GGA-PBEsol predicts that Mn13Co2 in No. 12 (under 2.5 GPa) (remark: doubtful) has a magnetic moment of 0.14 μB per atom. HSE06 gives FeCo3Pd4Ni6 in Pm (remark: doubtful: the cell isn't fully relaxed) a magnetic moment of 1.17 μB per atom. r²SCAN predicts that CrNi3 in Pmmm (+1.5% biaxial strain in the (001) plane) has a magnetic moment of 0.91 μB per atom. GGA-PBEsol predicts that Ta4CoW5 in P4/mmm has a magnetic moment of 0.15 μB per atom. rVV10 gives VMo3SSe7 in No. 156 a magnetic moment of 0.08 μB per atom. GGA-PBEsol predicts that Co2PtCu2 in No. 166 has a magnetic moment of 0.72 μB per atom. HSE06 predicts that Pd3PtNi6 in No. 8 (ordering with Cm symmetry, 36% of pairs unlike) has a magnetic moment of 0.76 μB per atom. r²SCAN gives FeRhPd in No. 129 a magnetic moment of 1.24 μB per atom. r²SCAN gives V2Mn2FeAl in Cmcm (on the lattice of Nb2Mn2FeAl) (remark: doubtful) a magnetic moment of 0.47 μB per atom. r²SCAN gives Sr2MnNbO6 in No. 225 (input cell with Fm-3m symmetry) a magnetic moment of 0.40 μB per atom. GGA-PBEsol predicts that MgMnIr2 in R-3m has a magnetic moment of 0.00 μB per atom. HSE06 gives Co2AlInO8 in P-1 (on the lattice of Ir2AlInO8) a magnetic moment of 0.33 μB per atom. HSE06 gives CaFeOS in No. 36 a magnetic moment of 0.00 μB per atom. BLYP predicts that Hf5Mn4Co in No. 123 has a magnetic moment of 0.14 μB per atom. LDA+U gives ErP in No. 194 a magnetic moment of 1.51 μB per atom. PBEsol+SOC gives UFeGa5 in No. 123 (+2% strain applied along the [110] axis) (remark: doubtful) a magnetic moment of 0.00 μB per atom. r²SCAN predicts that Sn3PtNi12 in No. 123 has a magnetic moment of 0.24 μB per atom. MGGAC gives GdNiO2 in No. 166 a magnetic moment of 1.50 μB per atom. r²SCAN predicts that Ni3Pt4Cu in No. 123 (+2% strain applied along the [001] axis) has a magnetic moment of 0.52 μB per atom. LDA gives UAgGa in No. 194 a magnetic moment of 0.84 μB per atom. GGA-PBEsol gives LiFeS2 in No. 122 a magnetic moment of 0.00 μB per atom. mBEEF gives W2Ir3Co3 in No. 187 a magnetic moment of 0.44 μB per atom. mBEEF predicts that NbCo4Ga3 in No. 139 has a magnetic moment of 0.34 μB per atom. r²SCAN gives FeBi2PbO6 in No. 146 a magnetic moment of 0.32 μB per atom.